Calculated properties

Task: estimate the HSE06-D3(BJ)//r2SCAN+rVV10 result for the reaction O-H* + MoO2Cl2 → O-MoO2Cl* + HCl at a full inhibitor layer of (dimethylamino)dimethyl(3,3,3-trifluoropropyl)silane (bound by SiMe2(C2H4CF3)(NMe2) + H* → SiC5H10F3* + C2H7N; 2.1 per nm²), less one molecule per cell, on non-crystalline SiO2 with 4.1 surface OH groups per square nanometer (1.45 nm² of surface per supercell) (remark: not checked against measurements; one patch of a glass that a learned potential made; the slab has a lower form).
Answer: transition-state energy relative to the separated reactants 0.04 eV, activation energy Ea referenced to the adsorbed state 0.91 eV, energy of the adsorbed products relative to the separated reactants -0.12 eV and energy of the separated products relative to the separated reactants -0.15 eV

Q: What does optB88-vdW//r2SCAN+rVV10 give for the reaction Hf(OiPr)4 → C12H27HfO4* + H* (by C-H scission; Hf(OiPr)4 = tetraisopropoxohafnium) at a full inhibitor layer of acetic acid (bound by AcOH → C2H3O2* + ½ H2; 6.7 per nm²) on bare Cu(111) slab (1.48 nm² of surface per supercell) (remark: not checked against measurements; the inhibitors move aside, over an unknown barrier)?
A: The transition-state energy relative to the separated reactants is 1.90 eV, the activation energy Ea referenced to the adsorbed state is 2.98 eV and the change in transition-state energy on inhibition, inhibited minus uninhibited, most favourable site on each surface is 2.60 eV.

Q: What does HSE06-D3(BJ)//r2SCAN+rVV10 give for the reaction Ru(tmm)(CO)3 → Ru(tmm)(CO)2* + CO (Ru(tmm)(CO)3 = tricarbonyl(trimethylenemethane)ruthenium) at a full inhibitor layer of butylphosphonic acid (bound by BuPO3H2 → PC4H10O3* + H*; 2.8 per nm²) on wurtzite CoO(0001) with 5.7 bridging OH per nm² (a model of cobalt's native oxide) (1.40 nm² cell) (remark: not checked against measurements)?
A: The transition-state energy relative to the separated reactants is 1.79 eV, the activation energy Ea referenced to the adsorbed state is 2.42 eV and the change in transition-state energy on inhibition, inhibited minus uninhibited, most favourable site on each surface is 0.61 eV.

Q: What does optB88-vdW//r2SCAN+rVV10 give for the reaction Ru(EtCp)2 → C14H17Ru* + H* (by C-H scission; Ru(EtCp)2 = bis(ethylcyclopentadienyl)ruthenium) at a full inhibitor layer of butylphosphonic acid (bound by BuPO3H2 + OH* → PC4H10O3* + H2O; 3.8 per nm²) on disordered RuO2 layer on Ru(0001), with 3.8 OH per nm² (a model of ruthenium's native oxide) (1.57 nm² cell) (remark: not checked against measurements; its electronic state is in doubt; one patch of a glass that a learned potential made)?
A: The transition-state energy relative to the separated reactants is 1.59 eV, the activation energy Ea referenced to the adsorbed state is 2.72 eV, the change in transition-state energy on inhibition, inhibited minus uninhibited, most favourable site on each surface is 2.12 eV and the energy of the adsorbed products relative to the separated reactants is 1.34 eV.

Task: estimate the rev-vdW-DF2//r2SCAN+rVV10 result for the reaction O-H* + MoO2(acac)2 → O-MoO2(acac)* + Hacac (MoO2(acac)2 = bis(acetylacetonato)dioxomolybdenum) at a full inhibitor layer of aniline (bound by aniline + OH* → C6H6N* + H2O; 4.5 per nm²) on amorphous Al2O3 with 7.2 OH per nm² (1.11 nm² cell) (remark: not checked against measurements; a surface atom is drawn up, over an unknown barrier; from a constrained structure, not a true saddle; one patch of a glass that a learned potential made; the slab has a lower form).
Answer: transition-state energy relative to the separated reactants 4.74 eV

Task: estimate the optB88-vdW//r2SCAN+rVV10 result for the reaction MoO2Cl2 → MoO2Cl* + Cl* at a full inhibitor layer of butanethiol (bound by BuSH → C4H9S* + ½ H2; 7.0 per nm²) on bare Rh(111) (0.99 nm² cell) (remark: not checked against measurements; an inhibitor lifts off the surface, over an unknown barrier; an unconfirmed saddle; includes a rearrangement of the surface; its electronic state is in doubt; r2SCAN+rVV10's magnetism here may be an artefact; the inhibitors move aside, over an unknown barrier).
Answer: transition-state energy relative to the separated reactants 0.83 eV and activation energy Ea referenced to the adsorbed state 1.40 eV

Q: What does optB88-vdW//r2SCAN+rVV10 give for the reaction HfCl4 → HfCl3* + Cl* at a full inhibitor layer of 1-hexene (bound by BuCHCH2 → C6H11* + ½ H2; 4.4 per nm²), less one molecule per cell, on bare Ru(0001) slab (1.57 nm² of surface per supercell) (remark: not checked against measurements; the inhibitors move aside, over an unknown barrier; the top may be a constrained point on the way into the layer)?
A: The transition-state energy relative to the separated reactants is -0.18 eV and the change in transition-state energy on inhibition, inhibited minus uninhibited, most favourable site on each surface is 2.06 eV.

Q: What does rev-vdW-DF2//r2SCAN+rVV10 give for the reaction [C4H7O]* + Mo(PhEt)2 → [C4H7O]Mo(PhEt)* + PhEt (Mo(PhEt)2 = bis(ethylbenzene)molybdenum) at a full inhibitor layer of butanal (bound by butanal → C4H7O* + ½ H2; 5.6 per nm²), less one molecule per cell, on clean TiN(100) surface (1.78 nm² of surface per supercell) (remark: not checked against measurements; from a constrained structure, not a true saddle; the true top may be higher)?
A: The transition-state energy relative to the separated reactants is 0.80 eV.

Task: estimate the r2SCAN+rVV10 result for the reaction Hf(NMe2)4 → C8H23HfN4* + H* (by C-H scission; Hf(NMe2)4 = tetrakis(dimethylamido)hafnium) at a full inhibitor layer of butanal (bound by butanal → C4H7O* + ½ H2; 5.4 per nm²) on bare Pt(111) slab (1.67 nm² of surface per supercell) (remark: not checked against measurements; an unconfirmed saddle; the inhibitors move aside, over an unknown barrier; the reference layer relaxed to a lower form).
Answer: transition-state energy relative to the separated reactants 0.92 eV, activation energy Ea referenced to the adsorbed state 1.55 eV and change in transition-state energy on inhibition, inhibited minus uninhibited, most favourable site on each surface 4.45 eV

Q: What does optB88-vdW//r2SCAN+rVV10 give for the reaction MoCl5 → MoCl4* + Cl* at a full inhibitor layer of pinacolborane (bound by HBpin → BC6H12O2* + ½ H2; 2.6 per nm²) on bare Mo(110) (1.54 nm² cell) (remark: not checked against measurements; the top may be a constrained point on the way into the layer)?
A: The transition-state energy relative to the separated reactants is -0.22 eV.

Q: What does ωB97M-V//r2SCAN+rVV10 give for the reaction O-H* + HfCpCl3 → O-HfCl3* + CpH (HfCpCl3 = trichloro(cyclopentadienyl)hafnium) at a full inhibitor layer of butanethiol (bound by BuSH + OH* → C4H9S* + H2O; 3.3 per nm²) on non-crystalline HfO2 with 6.7 surface OH groups per square nanometer (1.19 nm² of surface per supercell) (remark: not checked against measurements; an unconfirmed saddle; one patch of a glass that a learned potential made)?
A: The transition-state energy relative to the separated reactants is 0.99 eV, the activation energy Ea referenced to the adsorbed state is 2.56 eV and the change in transition-state energy on inhibition, inhibited minus uninhibited, most favourable site on each surface is 2.13 eV.

Task: estimate the r2SCAN+rVV10 result for the reaction Ru(tmm)(CO)3 → Ru(CO)3* + tmm* (Ru(tmm)(CO)3 = tricarbonyl(trimethylenemethane)ruthenium) on W(110), with half a layer of O in threefold hollows (2×1) (1.13 nm² cell) (remark: this method missed its lab check on barriers; a structure isn't fully relaxed; the saddle covers only part of the step; the saddle may be that of another motion).
Answer: transition-state energy relative to the separated reactants 0.01 eV

Task: estimate the rev-vdW-DF2//r2SCAN+rVV10 result for the reaction O-H* + MoO2Cl2 → O-MoOCl2(OH)* on GaN(0001) surface terminated by OH on three quarters of the top Ga and by H2O on the remaining quarter (1.05 nm² of surface per supercell) (remark: r2SCAN+rVV10 missed its lab check on barriers; other bonds change too; the polar slab has an unscreened field; the slab has a lower form).
Answer: transition-state energy relative to the separated reactants -0.47 eV

Task: estimate the r2SCAN+rVV10 result for the reaction O-H* + Ru(EtCp)2 → O-Ru(EtCp)* + EtCpH (Ru(EtCp)2 = bis(ethylcyclopentadienyl)ruthenium) at a full inhibitor layer of ethanol (bound by EtOH + OH* → C2H5O* + H2O; 3.4 per nm²), less one molecule per cell, on Mo native oxide, modeled as a-MoO3 with 4.1 OH/nm² (1.46 nm² of surface per supercell) (remark: not checked against measurements; from a constrained structure, not a true saddle; one patch of a glass that a learned potential made).
Answer: transition-state energy relative to the separated reactants 0.46 eV and change in transition-state energy on inhibition, inhibited minus uninhibited, most favourable site on each surface 0.59 eV

Task: estimate the HSE06-D3(BJ)//r2SCAN+rVV10 result for the reaction Ru(EtCp)2 → Ru(EtCp)* + EtCp* (Ru(EtCp)2 = bis(ethylcyclopentadienyl)ruthenium) at a full inhibitor layer of aniline (bound by aniline + OH* → C6H6N* + H2O; 4.9 per nm²), less one molecule per cell, on hydroxylated wurtzite ZnO(0001) (5.6 bridging OH/nm²) (1.44 nm² of surface per supercell) (remark: not checked against measurements; a structure isn't fully relaxed; a surface atom is drawn up, over an unknown barrier; from a constrained structure, not a true saddle; the polar slab has an unscreened field).
Answer: transition-state energy relative to the separated reactants 8.47 eV, activation energy Ea referenced to the adsorbed state 9.23 eV and change in transition-state energy on inhibition, inhibited minus uninhibited, most favourable site on each surface 7.93 eV

Q: What does rev-vdW-DF2//r2SCAN+rVV10 give for the reaction O-[C5H13O2Si]* + MoCl5 → O-MoCl4* + [C5H13O2Si]Cl at a full inhibitor layer of trimethoxy(propyl)silane (bound by Si(nPr)(OMe)3 + H* → SiC5H13O2* + CH4O; 1.6 per nm²), less one molecule per cell, on non-crystalline Ta2O5 with 4.7 surface OH groups per square nanometer (1.27 nm² of surface per supercell) (remark: not checked against measurements; a higher saddle may lie on the way; from a constrained structure, not a true saddle; one patch of a glass that a learned potential made; the slab has a lower form)?
A: The transition-state energy relative to the separated reactants is 1.76 eV and the activation energy Ea referenced to the adsorbed state is 2.98 eV.

Task: estimate the HSE06-D3(BJ)//r2SCAN+rVV10 result for the reaction Ru(acac)3 → RuC15H21O6* (in which its C bonds to the surface's O; Ru(acac)3 = tris(acetylacetonato)ruthenium) on hydroxylated monoclinic ZrO2(-111), with 4.5 bridging OH per nm² (1.33 nm² cell) (remark: r2SCAN+rVV10 missed its lab check on barriers; crowded by its periodic images).
Answer: transition-state energy relative to the separated reactants -1.06 eV